First-principles data

crystal, symmetry, system, theory, remark, result
Cl₃GeI₃InTl, R3m, -, PET-OMat-S (machine-learned potential), -, highest zone-centre vibration of the computed cell 272.5 cm⁻¹
alpha-zirconium monosilicide, -, "(100) surface, 13.9 Å thick", PBEsol, -, mean distance to the nearest neighbour 2.568 Å; distance between the film's outermost nuclei 12.32 Å; shortest distance between two atoms 2.427 Å
delta′-LiAl3, Pm-3m, "(111) surface, 14.0 Å film", PBE+D3, -, density of states within about 0.2 eV of the Fermi level 0.391 states/eV per atom
Cl₄MgZn, C2/m, "2D sheet, number of layers: 4", LDA, -, ionization potential 8.04 eV
MoSSe₃W, P3m1, "neutral sulfur-on-tungsten antisite, 24-site supercell", HSE03, "doubtful: the step to a band edge, which was taken from another method's bands, may not hold here", computed gap between filled and empty levels 0.000 eV
As₃Cs₆In, P2₁/m, "mercury on the indium site, 1/4 substitution", HSE06, doubtful, computed widest gap near the Fermi level 0.587 eV
FeB-type YNi, Pnma, "(010) surface, 8.1 Å film", PBE, -, surface energy 1.54 J/m²
GeSi5, Imm2, "(010) surface, 5.8 Å film, hydrogen-capped", LDA, doubtful: it includes the strain energy of another functional's geometry, surface energy relative to the bulk and H2 molecules 0.112 J/m²
Cd3ZnS2Se2, Cmm2, -, PBEsol, -, formation energy -0.62 eV per atom
PbSSeZn, P6₃mc, "(10-10) surface, 10.2 Å thick", LDA, -, ionization potential 5.47 eV
hcp elemental iron, -, "(11-20) surface, 3.6 Å thick", PBEsol, doubtful, density of states within about 0.2 eV of the Fermi level 2.046 states/eV per atom
C₂GeSi₃, Cc, -, PET-OMat-S (machine-learned potential), -, formation energy 0.11 eV per atom
Cd₃Te₄Zn, Pm-3m, -, PBEsol, -, volume 25.8 Å³ per atom
CoNiSi₂V₂, P-4m2, "neutral cobalt monovacancy, 24-atom cell, chemical potentials of the pure elements", SevenNet-0 (machine-learned potential), -, formation energy 0.93 eV
KNi2S2, I4/mmm, "(101) surface, 7.3 Å film", r²SCAN, doubtful: it includes the strain energy of another functional's geometry, surface energy 0.41 J/m²
trigonal tellurium, -, "neutral native tellurium interstitial, 27-atom cell, chemical potentials of the pure elements", PBE+D3(BJ), doubtful, formation energy 2.23 eV
CdHg₂Te₅Zn₂, Imm2, "(010) surface, 4.5 Å thick", PBEsol, -, ionization potential 5.07 eV
GeSb₂Se₂Te₂, -, "neutral selenium monovacancy (6-fold site) in a sheet, 28-site supercell", PBE, -, height between the outermost atoms 10.91 Å; mean outward shift of the defect site's first shell of neighbours -0.014 Å; largest shift of a host atom 0.162 Å
Sc2AlN3, Immm, "(001) surface, 9.2 Å film", PBE, -, computed smallest direct gap 0.879 eV
InNi₂Sb, Pmn2₁, -, PET-OMat-S (machine-learned potential), doubtful: it relaxed to a cell whose proportions differ from the given one's by over 8%, shear modulus (Hill average) 29.04 GPa; Young's modulus (Hill average) 78.44 GPa; Poisson's ratio (Hill average) 0.351; longitudinal speed of sound in a polycrystal 3.815 km/s; transverse speed of sound in a polycrystal 1.830 km/s; elastic Debye temperature 238.5 K
LaPd₂Si₂, I4/mmm, "(100) surface, 8.6 Å thick", PBE, -, mean distance to the nearest neighbour 2.579 Å; distance between the film's outermost nuclei 6.561 Å; shortest distance between two atoms 2.382 Å
H₂KNa, P4/mmm, "(110) surface, 7.7 Å thick", LDA, -, ionization potential 3.88 eV
palladium diphosphide (PdP₂), C2/c, -, PBEsol, -, volume 16.5 Å³ per atom
Co₂FeNi, I-4m2, -, PET-OMat-S (machine-learned potential), -, shear modulus (Hill average) 79.45 GPa; Young's modulus (Hill average) 207.6 GPa; elastic constant C11 229.4 GPa; elastic constant C12 149.2 GPa; elastic constant C13 153.8 GPa; elastic constant C33 234.1 GPa